Simulation summary

1. SiF4 on Si(100)-(2×1) with each dimer atom capped by a single Cl, molecularly adsorbed at 0.85 per nm²: rev-vdW-DF2//r2SCAN+rVV10 (remark: not checked against measurements) adsorption energy (negative if bound) -0.13 eV
2. (2,4-dimethylpentadienyl)(ethylcyclopentadienyl)ruthenium adsorbed on Mo(110), with half a layer of O in threefold hollows (2×1), molecularly adsorbed at 0.89 per nm²: rev-vdW-DF2 (remark: not checked against measurements) adsorption energy (negative if bound) -1.08 eV
3. BMe3 adsorbed on amorphous HfO2 with 6.7 OH per nm², molecularly adsorbed at 0.84 per nm²: RPBE-D3//r2SCAN+rVV10 (remark: not checked against measurements; one small patch, and a learned potential made the glass) adsorption energy (negative if bound) -0.65 eV
4. H2 on Ru(0001) with 5.9 preadsorbed C2H5 per nm², in-plane cell area 1.02 nm²: rev-vdW-DF2 (remark: this method missed its lab check on clean surfaces; a stray imaginary mode, so a lower structure may lie near; an adsorbed state may be short-lived) adsorption energy (negative if bound) -0.07 eV
5. tricarbonyl(1,3-cyclohexadiene)ruthenium adsorbed on amorphous SiO2 with 4.1 OH per nm², molecularly adsorbed at 0.69 per nm²: RPBE-D3//r2SCAN+rVV10 (remark: the same calculation in r2SCAN+rVV10 missed its lab check; one small patch, and a learned potential made the glass; the surface is metastable, as it has a lower form) adsorption energy (negative if bound) -0.79 eV
6. amorphous Al2O3 bearing 7.2 OH per nm², with adsorbed CH2F2, molecularly adsorbed at 0.90 per nm²: rev-vdW-DF2//r2SCAN+rVV10 (remark: not checked against measurements; one small patch, and a learned potential made the glass; the surface is metastable, as it has a lower form) adsorption energy (negative if bound) -0.47 eV
7. RuO4 on freestanding 1L-WSe2, molecularly adsorbed at 0.66 per nm²: HSE06-D3//r2SCAN+rVV10 (remark: not checked against measurements; the gap nearly closes, so it's sensitive to the cell and method) adsorption energy (negative if bound) -0.62 eV
8. RuO4 adsorbed on 4H-SiC(0001), with one H on each top Si atom, coverage 1.02 per nm², intact: ωB97M-V//r2SCAN+rVV10 (remark: not checked against measurements; at best metastable, as a reacted form is lower in r2SCAN+rVV10) adsorption energy (negative if bound) -0.30 eV